formula & case & functional & remark & infrared intensity (per cell, field normal to the surface) [km/mol] \\
\hline
otherwise H-covered Si(110) & band of the symmetric As-H stretch of AsH2 bonded to Ge (mixed with the Si-H stretch of SiH bonded to three Si; one mode per cell) at the reacting site after the step AsH3(g) → AsH2* + H* (at two bonded surface atoms (bare Ge and bare Ge)), 1.3 nm² cell & r2SCAN+rVV10 & not checked against measurements; the product may have lower forms & 6.8 \\
α-cristobalite SiO$_2$(101) surface with 4.9 single silanol groups per nm² & band of the umbrella of CH3 bonded to Si (3 modes per cell) at the reacting site before the step O-SiMe3* + AlMe3 → O-AlMe2* + SiMe4 (earlier: SiMe3(NMe2) binds at O-H and loses NMe2 as HNMe2), 1.6 nm² cell & rev-vdW-DF2 & not checked against measurements & 17 \\
OH-covered monoclinic HfO$_2$($\bar{1}$11) (2.3 terminal OH nm⁻², 2.3 bridging OH nm⁻²) & band of the Hf-O stretch of O bonded to Hf and Si (mixed with the skeletal bend at Si bonded to two C, N and O; one mode per cell) at the reacting site after the step O-H* + SiMe2(NMe2)2 → O-SiMe2(NMe2)* + HNMe2, 1.3 nm² cell & DFT (PBEsol) & not checked against measurements; the product may have lower forms; less sure, as it couples to atoms that were held & 26 \\
adsorbate-free Ru(0001) & band of the skeletal bend at C bonded to two C, O and Ru (mixed with the skeletal bend at C bonded to two C and O; the 3rd highest in wavenumber of 4 such; one mode per cell) at the reacting site after the step Cu(acac)2 → Cu(acac)* + acac*, 1.0 nm² cell & r2SCAN+rVV10 & not checked against measurements; the product may have lower forms & 0.0 \\
amorphous InGaZnO4 with 6.9 OH per nm² & band of the skeletal bend at C bonded to three C and N (mixed with the skeletal bend at SiH2 bonded to N and O; the 3rd highest in wavenumber of 3 such; one mode per cell) at the reacting site before the step O-H* + O-SiH2(NHtBu)* → (O)2SiH2* + tBuNH2 (earlier: SiH2(NHtBu)2 binds at O-H and loses NHtBu as tBuNH2), 1.2 nm² cell & r2SCAN+rVV10 & not checked against measurements; one small patch, and a learned potential made the glass & 0.0 \\
(0001)-oriented β-Si$_3$N$_4$ with 6.0 OH and 6.0 NH surface species per nm² & band of the N-H stretch of hydrogen-bonded NH bonded to two Si (2 modes per cell) at the reacting site before the step O-H* + HfCl4 → O-HfCl3* + HCl, 1.5 nm² cell & r2SCAN+rVV10 & not checked against measurements & 20 \\